Formula  Symmetry  System  Functional  Remark  Result
InGaZnO₄ (amorphous, quench rate = 3 K/ps)  -  O atom (bonded to 1 In, 2 Ga and 1 Zn; 3.79 Å from the defect) at an O vacancy with one H 3.4 Å away (charge -1; as H on metal; the missing O was bonded to 2 Ga and 2 Zn; the metals nearest to the vacant site are Zn at 1.3 Å, Zn at 1.6 Å, Ga at 2.3 Å, In at 2.8 Å and Ga at 3.2 Å)  LAK on r2SCAN geometries  such values missed their lab check; a learned potential made the glass; it may ionize in a larger cell; metals trap two of the electrons, and in HSE06 such forms are almost never as stable as charge +1; the sign means little, as η is near 1  electric quadrupole coupling constant C_Q of the O-17 nucleus -2.87 MHz
glassy Ga₂O₃  -  O atom (bonded to 3 Ga; 3.81 Å from the defect) at interstitial H (charge -1; as a hydroxyl; nearest metals Ga at 2.4 Å, Ga at 2.5 Å, Ga at 2.7 Å, Ga at 2.7 Å and Ga at 2.8 Å)  LAK on r2SCAN geometries  such values missed their lab check; a learned potential made the glass; metals trap two of the electrons  electric quadrupole coupling constant C_Q of the O-17 nucleus 4.43 MHz
C  Fd-3m  substitutional lanthanum impurity (La_C), neutral, 1 unpaired electron  r²SCAN  rough, as its electronic state depends on the k-points  off-center displacement of La 0.21 Å
H-terminated Si(100)-(2×1) (one H per dimer atom)  -  etch step (*Si)2(*SiH)SiH + F2(g) → (*Si)2SiHF + *SiHF (F2 breaking the Si-Si dimer bond; biaxially strained by -2%), 1.14 nm² cell  r2SCAN+rVV10  not checked against measurements  product energy relative to the separated reactants at the best site found -7.87 eV
α-cristobalite SiO₂(101) with 4.9 Q3 silanols (single Si-OH) per nm²  -  reaction O-Hf(MeCp)2(OMe)* + NH3 → O-Hf(MeCp)2(NH2)* + MeOH (co-reactant's ligand exchange; following O-H* + Hf(MeCp)2Me(OMe) → O-Hf(MeCp)2(OMe)* + CH4; the grafted Hf is bonded to one O of the surface), 1.63 nm² cell  RPBE//r2SCAN+rVV10  r2SCAN+rVV10 missed its lab check on barriers; a higher saddle may lie on the way; a lower path may exist  activation energy of the reverse step, largest rise from a minimum to a saddle 1.19 eV
OH/H-terminated AlN(10-10) (one OH on each surface Al, one H on each surface N)  -  band of the rock of CH3 bonded to Si (mixed with the bend of OH bonded to Al; the higher in wavenumber of 2 such; 4 modes per cell) at the reacting site after the step O-H* + SiMe3(NMe2) → O-SiMe3* + HNMe2, 0.9 nm² cell  r2SCAN+rVV10  the product may have lower forms  harmonic vibrational frequency of the band's lowest mode 850 1/cm; maximum harmonic wavenumber among the band's modes 868 1/cm; harmonic IR band position for out-of-plane polarization 867 1/cm; harmonic frequency for in-plane polarization 853 1/cm
HfO₂  Pca2₁  defect pair of a titanium dopant on a hafnium site and an oxygen vacancy (Ti_Hf–V_O), charge -2, spin 1, on the O site with 4 Hf at a mean 2.18 Å, about C1 symmetry  HSE06  the electron may be partly the host's own  total hafnium spin population 0.11 electrons; total oxygen spin population 0.25 electrons; total titanium spin population 1.64 electrons
MoO₂Cl₂(ads) → MoOCl₂(ads) + O(ads) on Mo(321) at a CO precoverage of 7.2 nm⁻²  -  1.11 nm² cell  harmonic transition-state theory on rev-vdW-DF2  this method missed its lab check on clean surfaces' barriers; the layer rearranges into a higher form than its reference, and a lower one may exist; may be too fast, as any rise to the separated fragments isn't counted  log10 of the reactive sticking coefficient at 300 °C, neglecting site blocking by the layer 0.0
ZrSiO4  I41/amd  vacancy of Si, charge 0, spin 1, about C1 symmetry, nucleus: Si with 4 O at 1.62 to 1.64 Å, 3.07 Å from the atom with the most spin  DD-PBE0 on HSE06 geometries  a lower, rearranged state exists; the state is in doubt  site spin magnetisation (Voronoi-cell integration) 0.000 electrons
reaction Ru(cymene)(tmm)* → Ru(tmm)* + cymene* on Ru(0001) precovered with 10.1 H per nm²  -  1.59 nm² cell, cymene: p-cymene, tmm: trimethylenemethane  optB88-vdW//rev-vdW-DF2  the same calculation in rev-vdW-DF2 missed its lab check on clean surfaces' barriers; the search may have missed a lower arrangement of the layer; any barrier to entering the layer is left out; DFT didn't follow the whole path  saddle-point energy with respect to the gaseous reactant -0.27 eV
BeCu  Pm-3m  in tension along [110], other stresses relaxed  RPBE  past the first instability in r2SCAN  true stress at 22.5% tensile strain 25.4 GPa; true stress at 25% tensile strain 24.3 GPa
Ir  Fm-3m  Si-O complex (substitutional Si and off-center substitutional O on two Ir sites), 108-site supercell, 4.26 Å apart, on lattice sites 4.72 Å apart, sharing 1 host neighbour, O beside 3 Ir  r²SCAN  -  relaxation volume difference ΔΩ_rel (pair minus sum of isolated defects) 0.4 Å3; largest shift in position of any host atom 0.22 Å; q_Bader(Si) 1.04 e; closest Si-Ir contact 2.54 Å; displacement of Si from the ideal lattice site 0.03 Å; q_Bader(O) -0.80 e
amorphous Ga-Zn-O with Ga:Zn = 1:2  -  O atom (bonded to 2 Ga and 1 Zn; 3.05 Å from the defect) at an O vacancy (charge +2; the missing O was bonded to 3 Zn; nearest metals Zn at 1.8 Å, Zn at 1.9 Å, Ga at 3.0 Å, Ga at 3.1 Å and Ga at 3.2 Å)  r²SCAN  not checked against measurements; a learned potential made the glass; includes a lasting rearrangement of the glass; without the cell's charged background, about 0.2 eV higher per unit of positive charge; with the core hole its sign may differ  O 1s XPS binding energy shift (initial-state approximation) referenced to the mean of all O sites in the defect-free film 0.29 eV; initial-state ΔBE(O 1s) vs. the same atom without the defect 0.18 eV
SiH3SiHSiH3 adsorbed on Si-terminated MnP-type RhSi(011) (axes b < a < c) precovered with 4.4 CH2CHCH2 per nm²  -  1.58 nm² cell  RPBE//rev-vdW-DF2  the same calculation in rev-vdW-DF2 missed its lab check on clean surfaces; the layer rearranges into a higher form than its reference, and a lower one may exist; a pose with a barely broken bond is lower; an adsorbed state may be short-lived; an adsorbate has partly split  E_ads − E_ads(clean surface), positive if weaker 2.86 eV
amorphous Ga-Zn-O with Ga:Zn = 1:1  -  O atom (bonded to 1 Ga and 2 Zn; to 1 Ga and 3 Zn without the defect; 3.38 Å from the defect) at an O vacancy holding two H (charge +2; as one H on metal and a hydroxyl; the missing O was bonded to 2 Ga and 1 Zn; nearest metals Ga at 1.7 Å, Ga at 1.9 Å, Zn at 2.3 Å, Zn at 2.7 Å and Ga at 3.4 Å)  r²SCAN  such values missed their lab check; a learned potential made the glass  electric quadrupole coupling constant C_Q of the O-17 nucleus 4.68 MHz; asymmetry parameter of the nuclear quadrupole interaction 0.38
α-quartz GeO₂  -  defect pair of a hafnium dopant on a germanium site and an oxygen vacancy (Hf_Ge–V_O), charge +1, spin 1/2, about C1 symmetry, nucleus: O with 2 Ge at 1.74 to 1.77 Å, 1.77 Å from the atom with the most spin  PBEsol on HSE06 geometries  this charge is never the stable one  ¹⁷O hyperfine coupling (A_xx + A_yy + A_zz)/3 -79.8 MHz; anisotropic ¹⁷O hyperfine coupling constant b (A∥ = a + 2b) -12.4 MHz; ¹⁷O quadrupole coupling constant -7.55 MHz; site spin magnetisation (Voronoi-cell integration) 0.082 electrons
4H-SiC  P6₃mc  defect pair of a magnesium dopant on a silicon site and an oxygen dopant on a carbon site (Mg_Si–O_C), 4H polytype, charge -1, spin 1/2, on the hexagonal site of C and the quasi-cubic site of Si, about Cs symmetry, nucleus: Si with 4 C at 1.88 to 1.90 Å, 2.72 Å from the atom with the most spin, mean of 2 alike  HSE06  the isotropic part lacks core polarization  ²⁹Si isotropic hf coupling (A_xx + A_yy + A_zz)/3 -32.2 MHz; silicon-29 dipolar hyperfine coupling constant (A∥ − A_iso)/2 -1.32 MHz
AlF₃/α-AlF₃(01-12) with one AlF₃ unit added  -  reaction Al(tfac)2* + F* + Htfac(g) → Al(tfac)3* + HF(g) (tfac = trifluoroacetylacetonate) at the added Al atom (originally bonded to 5 F), 1.92 nm² cell  r2SCAN+rVV10  not checked against measurements; a state may be metastable  energy of reaction for ligand uptake -0.18 eV
Rh  Fm-3m  adsorbed Cl* on the (111) facet, unreconstructed, with the B step (close-packed, with a triangular microfacet), on the vicinal (332) surface with terraces 12.3 Å wide, one Cl per 8.0 Å of step, with Cl in the terrace's middle, in an hcp hollow, bonded to 3 Rh of the terrace  PBEsol  not checked against measurements  E − E(most stable terrace site) 0.11 eV
anatase TiO₂(101) fluorinated to 5.2 terminal and 5.2 bridging F per nm²  -  surface Ti atom (bonded to 2 F and 4 O, and to N of the adsorbate; 1.3 Å below the adsorbate-free surface's top heavy atom) beside intact adsorbed pyridine, coverage 0.86 per nm²  r2SCAN ΔSCF on r2SCAN+rVV10 geometries  its lab check passed, but had no case like this; less sure, as electrons probably drifted into a level that the hole pulls down; less sure for a transition metal in a compound  Ti 2p3/2 binding energy shift relative to the substrate peak 0.53 eV; final-state term of ΔE_B(Ti 2p3/2) relative to the substrate peak 0.18 eV
bare (110) face of InP  -  surface In atom (bonded to 3 P, and to N of the adsorbate; 0.3 Å below the adsorbate-free surface's top heavy atom; one of 2 alike) beside the adsorbed product of the step N2H4 → NHNH2* + H* (N2H4 dissociates at a bond to H), coverage 0.68 per nm²  PBEsol ΔSCF on r2SCAN+rVV10 geometries  its lab check passed, but had no case like this; its calibration, in a metal, may not carry over; the product may have lower forms  BE(In 3d5/2) relative to E_vac of the surface prior to adsorption (single-line experimental calibration) 449.03 eV
W(110) (clean surface)  -  C atom (in C6H14N; bonded to 3 H and C; one of 4 alike) of the adsorbed product of the step SiH3(NiPr2) → SiH3* + NiPr2*, coverage 0.88 per nm²  PBEsol ΔSCF on r2SCAN+rVV10 geometries  not checked against measurements; the product may have lower forms  E_B(C 1s) + Φ(adsorbate-free surface) − E_B(C 1s, C bonded to 3 H and C in SiH₃(NiPr₂) gas) -0.92 eV
amorphous indium gallium zinc oxide with an atomic ratio of In:Ga:Zn = 1:2:1  -  O atom (bonded to 2 Ga and 1 Zn; 3.25 Å from the defect) at an O vacancy (charge 0; the missing O was bonded to 2 Ga and 1 Zn; nearest metals Ga at 1.6 Å, Ga at 1.9 Å, Zn at 2.6 Å, Ga at 3.0 Å and Ga at 3.1 Å)  r²SCAN  not checked against measurements; a learned potential made the glass; with the core hole its sign may differ  O 1s XPS binding energy shift (initial-state approximation) referenced to the mean of all O sites in the defect-free film -0.06 eV; initial-state ΔBE(O 1s) vs. the same atom without the defect 0.05 eV
amorphous Ga-Zn-O with Ga:Zn = 2:1  -  O atom (neighbours Ga at 1.82 Å (which has 4 O), Ga at 1.94 Å (4 O), Ga at 1.95 Å (4 O); 1.69 Å from the defect) at an O vacancy (charge +2; the missing O was bonded to 2 Ga and 1 Zn; nearest metals Ga at 1.9 Å, Ga at 2.1 Å, Zn at 2.5 Å, Ga at 3.4 Å and Ga at 3.5 Å), 1 eV broadening, energy scale calibrated to ZnO's measured peak  r2SCAN with a full core hole  such values missed their lab check; a learned potential made the glass  O K-edge absorption onset at a cross section of 0.25 Mb 533.09 eV; intensity-weighted mean energy of the O K-edge absorption (528–548 eV) 538.64 eV; position of the 1st of 3 absorption peaks at the O K edge 534.4 eV; O K-edge NEXAFS peak energy (2nd peak out of 3) 537.2 eV; position of the 3rd of 3 oxygen K-edge X-ray absorption peaks 540.5 eV
zinc-blende GaAs  F-43m  B on Ga's site next to Ga on As's site, in its lowest form at each charge  HSE06  the spin is unsure  ε(0/−1) − E_v 0.56 eV; linear pressure coefficient of ε(0/-1) − E_VBM -31 meV/GPa; pressure coefficient of the depth of the (0/-1) charge transition level below the conduction band edge 148 meV/GPa
rutile TiO2 with 4 Sb for Ti and 1 Ti vacancy in 12 formula units  -  lowest arrangement found, stress-free, space group Pmm2, the ideal rutile cell's axes a ≤ b, single domain at 0 K and fixed strain  PBEsol  the same calculation in r2SCAN+rVV10 missed its lab check; the rutile cell can't hold a distortion that may lower it; a very soft mode makes the permittivity uncertain along one axis; functionals disagree over twofold along one direction; the cell is polar, so this may be a frozen ferroelectric's response; its symmetry isn't settled; undoped rutile TiO2 comes out much too soft  lower bound on the mean static permittivity 240; lower bound on the static permittivity along a 320; lower bound on the static permittivity along b 320; static dielectric tensor component ε_cc 81.5
product-side complex along the gas-phase abstraction path from WO₂Cl₂ + SiCl₃ to WO₂Cl + SiCl₄  -  doublet  ωB97X-D3(BJ)  -  r(W–Cl) of the scissile bond 2.58 Å; Mayer bond order of the reaction's scissile W–Cl bond 0.36; Si-Cl internuclear distance for the bond formed in going from reactants to products 2.10 Å; Si-Cl MBO (bond formed on reaction) 1.00
antipolar Pbca ZrO₂ co-doped with 6.25% La on the cation sublattice and 3.12% F on the anion sublattice  -  stress-free, one quasi-random Zr30La2O62F2 cell  LDA  not checked against measurements  relative energy with respect to the ferroelectric Pca2_1 phase -7.7 meV per formula unit
interstitial Ti in a-SiN:H with 20 at.% H  -  charge +1, mean over cells' lowest sites  r²SCAN  the glass is a bond-switching model  QTAIM charge of Ti 1.80 e; total spin moment of the cell 1 Bohr magnetons
ordered Hf₀.₅Zr₀.₅O₂  Pc  defect pair of a lanthanum dopant on a zirconium site and a scandium dopant on a hafnium site (La_Zr–Sc_Hf), polar orthorhombic phase, Hf and Zr in alternate (001) planes, charge -1, spin 1/2, about C1 symmetry  PBEsol on HSE06 geometries  this charge is never the stable one  total hafnium spin population 0.01 electrons; total lanthanum spin population 0.04 electrons; total oxygen spin population 0.98 electrons; total scandium spin population -0.01 electrons; total zirconium spin population -0.01 electrons
wurtzite GaN  P63mc  B on Ga's site next to Be on Ga's site, charge 0, spin 1/2, about Cs symmetry, nucleus: Ga with 4 N at 1.94 to 2.00 Å, 2.81 Å from the atom with the most spin  DD-PBE0 on HSE06 geometries  -  ⁶⁹Ga quadrupole coupling constant -7.48 MHz; site spin magnetisation (Voronoi-cell integration) -0.002 electrons
α-Al₂O₃  R-3c  tin dopant on an aluminum site (Sn_Al), net spin 0 μB at charge +1 and 1 μB at charge 0  HISS + one-dimensional multiphonon theory with HSE06 coupling  one charge is never the lowest (negative U); from an extrapolated curve; near or past the s-wave limit, so it only shows fast capture; such values missed their lab check badly, and real capture can be far faster  electron capture cross section by direct multiphonon emission at 300 K for the defect in charge state +1 5e-13 cm²